Formula & Space group & Case & Functional & Result & lab value \\
\hline
cubic manganese germanide Mn3Ge & Pm-3m & +3% shear deformation between [001] and [110] & mBEEF & theoretical band gap 0.00 eV & unstrained Mn3Ge (phase not stated): band gap 0 eV (a metal, no gap) \\
orthorhombic SNF3 & Pnma & - & vdW-DF-cx & mean electron effective mass 1.39 m_e & - \\
rhombohedral Ge2Bi2S2Te3 & R3m & (0001) biaxial strain, ε = +1.6% & r2SCAN+rVV10 & hole mass (harmonic mean over directions) 0.452 m_e; energy relative to the unstrained cell 3.476 meV/atom; mean in-plane stress, positive in tension 1.227 GPa & - \\
monoclinic Cu2ZnGeSTe3 & Cm & (001) biaxial strain, ε = +2.4% & r²SCAN & lattice constant a 8.427 Å; lattice constant b 8.503 Å; lattice constant c 7.011 Å; density 5.583 g/cm³; mean distance to the nearest neighbour 2.420 Å; shortest distance from Cu to its first shell of neighbours 2.288 Å & - \\
orthorhombic Al-Zn compound Al5Zn & Pmma & - & optPBE-vdW & density of states within about 0.4 eV of the Fermi level 0.391 states/eV per atom & - \\
monoclinic magnesium silver manganese oxide MgAg2MnO4 & P2/m & (001) biaxial strain, ε = -1.5% & HSE06 & net magnetic moment 0.38 μB/atom & - \\
orthorhombic Au-Zn compound AuZn3 & Pmm2 & - & r²SCAN & density of states within about 0.2 eV of the Fermi level 0.214 states/eV per atom; mean Fermi velocity 12.58 10⁵ m/s & - \\
rhombohedral yttrium scandium nitride YSc7N8 & R-3m & - & GAM & density of states within about 0.4 eV of the Fermi level 0.043 states/eV per atom & - \\
rhombohedral vanadium telluride VTe2 & R3m & under 0.5 GPa & MS-B86bl & density of states within about 0.2 eV of the Fermi level 0.314 states/eV per atom; mean Fermi velocity 2.070 10⁵ m/s; spin polarisation near the Fermi level 11.64 %; largest spin moment on one atom 1.121 μB & - \\
hexagonal barium strontium bromide Ba2SrBr6 & P-62m & - & SevenNet-l3i5 (machine-learned potential) & bulk modulus 30 GPa & - \\
cubic Co-Ir compound CoIr3 & Pm-3m & - & HSE03 & density of states within about 0.2 eV of the Fermi level 0.863 states/eV per atom; mean Fermi velocity 5.829 10⁵ m/s & - \\
orthorhombic cesium thallium palladium selenide CsTlPdSe2 & Imm2 & - & MACE-MPA-0 (machine-learned potential) & lowest optical phonon at the zone centre (negative if imaginary) 16.69 cm⁻¹ & - \\